Crystal & Space group & Functional & Heat of formation [eV per atom] \\
\hline
BaMgBi2O5 & Immm, orthorhombic & GGA-PBEsol & -1.9 \\
TaNb3Ir5 & Imm2, orthorhombic & HSE06 & -0.7 \\